When Rh4La3Ge4 (Immm, orthorhombic) (+3% (001) biaxial strain, out-of-plane dimension fixed) is calculated with PET-OMAD-S (machine-learned potential), the strain energy is 24.61 meV/atom and the average of the two in-plane principal stresses (tension taken as positive) is 6.210 GPa.

We ran DFT-r2SCAN on ReSTe (F-43m, cubic) (+3% [110] uniaxial strain) and found that its strain energy is 6.958 meV/atom and its σ_uniaxial (tensile > 0) is 3.290 GPa.

When CuLi4Br5 (R3m, rhombohedral) (-1% [11-20] uniaxial strain) is calculated with PET-MAD-S 1.6 (machine-learned potential), the strain energy is 0.136 meV/atom and the σ_uniaxial (tensile > 0) is -0.219 GPa.

When orthorhombic CuLa2O4 (+3% (001) biaxial strain) is calculated with SevenNet-l3i5 (machine-learned potential), the strain energy is 12.93 meV/atom and the average of the two in-plane principal stresses (tension taken as positive) is 4.762 GPa.

We ran DFT-r2SCAN on AlIn2Cd3 (Cmmm, orthorhombic) (-3.6% (001) biaxial strain) (remark: doubtful) and found that its strain energy is 16.12 meV/atom.

We ran r2SCAN+D3(BJ) on SnHfS4 (C2/m, monoclinic) (+3% (100) biaxial strain, out-of-plane dimension fixed) and found that its strain energy is 19.57 meV/atom and its average of the two in-plane principal stresses (tension taken as positive) is 4.404 GPa.

We ran TM on Sb2Te3 (R-3c, rhombohedral) (+1% [1-100] uniaxial strain) and found that its strain energy is -2.024 meV/atom and its σ_uniaxial (tensile > 0) is -0.152 GPa.

When ordered PdSi2.5Ge0.5P2 (P1, triclinic) (-4.5% [010] uniaxial strain) is calculated with DFT-r2SCAN, the strain energy is 21.41 meV/atom and the σ_uniaxial (tensile > 0) is -8.694 GPa.

When a 2D sheet of B2NSb (ε_biax = +1.5% in plane) is calculated with PET-MAD-S 1.6 (machine-learned potential), the strain energy is 4.599 meV/atom and the mean normal membrane stress (tension positive) is 1.471 N/m.

We ran DFT-r2SCAN on Mn3Ge (Pm-3m, cubic) (+4.5% shear deformation between [001] and [110]) (remark: doubtful) and found that its strain energy is 9.420 meV/atom and its τ_shear is 4.736 GPa.

We ran DFT-r2SCAN on SnZnGePAs (P1, triclinic) (-2% (001) biaxial strain) and found that its strain energy is 8.070 meV/atom and its average of the two in-plane principal stresses (tension taken as positive) is -3.026 GPa.

When SnZrHf4N8 (Amm2, orthorhombic) (-2.4% [010] uniaxial strain) is calculated with DFT-PBEsol, the strain energy is 12.10 meV/atom and the σ_uniaxial (tensile > 0) is -13.62 GPa.